Simulation summary

crystal & space group & system & functional & remark & result \\
\hline
Ni2SeO & Fmmm & - & r²SCAN+rVV10 & - & DOS within ~0.4 eV of E$_F$ 0.655 states/eV per atom \\
CoGa$_2$Ta & F222 & - & GGA-PBEsol & doubtful: it relaxed to a cell whose proportions differ from the given one's by over 8% & DOS within ~0.4 eV of E$_F$ 0.703 states/eV per atom; highest Gamma-point phonon wavenumber of the calculated cell 266.8 cm-1; enthalpy of mixing ΔH$_{mix}$ from the I4/mmm end members TaCo$_3$ and TaGa$_3$ 94.72 meV atom⁻¹ \\
ordered Ba$_{0.375}$Sr$_{0.625}$Pb$_2$ & Pm & on the lattice of Ba3Sr5Sn16 & r²SCAN & - & DOS within ~0.4 eV of E$_F$ 0.423 states/eV per atom \\
CuNi & Pmmn & - & HISS & - & DOS within ~0.4 eV of E$_F$ 0.262 states/eV per atom; spin polarisation in the vicinity of the Fermi level -14.45 %; largest atomic spin magnetic moment 0.975 μB \\
KTiF2Br2 & P4/mmm & - & MS-PBEl & - & DOS within ~0.4 eV of E$_F$ 0.352 states/eV per atom; spin polarisation in the vicinity of the Fermi level 99.97 %; largest atomic spin magnetic moment 0.920 μB \\
NbPtMo2Se8 & Pmm2 & - & r²SCAN & - & DOS within ~0.4 eV of E$_F$ 0.532 states/eV per atom \\
NbTa$_2$Ti$_3$C$_6$ & P$\bar{3}$m1 & - & GGA-PBEsol & - & DOS within ~0.4 eV of E$_F$ 0.297 states/eV per atom; Voigt–Reuss–Hill shear modulus 214.8 GPa; polycrystalline Young's modulus (Hill) 520.0 GPa; elastic stiffness coefficient c$_{11}$ 580.7 GPa; elastic stiffness coefficient c$_{12}$ 152.0 GPa; elastic stiffness coefficient c$_{13}$ 171.0 GPa \\
MoWN & Pmmn & - & HSE & - & DOS within ~0.4 eV of E$_F$ 0.264 states/eV per atom; highest Gamma-point phonon wavenumber of the calculated cell 614.0 cm-1; enthalpy of mixing ΔH$_{mix}$ from the Pmmn end members Mo$_2$N and W$_2$N 3.704 meV atom⁻¹ \\
VZrGe & I4/mmm & - & TASK & - & DOS within ~0.4 eV of E$_F$ 0.522 states/eV per atom \\
Cu$_3$Pt & Pm$\bar{3}$m & - & rev-vdW-DF2 & - & DOS within ~0.4 eV of E$_F$ 0.469 states/eV per atom \\
In$_2$IrSr & Cmcm & - & GGA-PBEsol & - & DOS within ~0.4 eV of E$_F$ 0.498 states/eV per atom \\
Ag4Zn2InGa & Cmmm & - & r²SCAN & - & DOS within ~0.4 eV of E$_F$ 0.277 states/eV per atom; highest Gamma-point phonon wavenumber of the calculated cell 170.8 cm-1; enthalpy of mixing ΔH$_{mix}$ from the I4/mmm end members Ag$_2$ZnIn and Ag$_2$ZnGa 6.251 meV atom⁻¹ \\
Al$_3$N$_2$As & P6$_3$mc & on the lattice of Ga3N2As & mTASK & - & DOS within ~0.4 eV of E$_F$ 0.056 states/eV per atom \\
Pd$_3$NiW & Cm & - & rVV10 & - & DOS within ~0.4 eV of E$_F$ 0.792 states/eV per atom \\
Pt$_6$HfSi$_4$ & P$\bar{6}$m2 & - & mBEEF & - & DOS within ~0.4 eV of E$_F$ 0.296 states/eV per atom \\
NiSn2 & Fm-3m & - & HISS & doubtful & DOS within ~0.4 eV of E$_F$ 0.235 states/eV per atom \\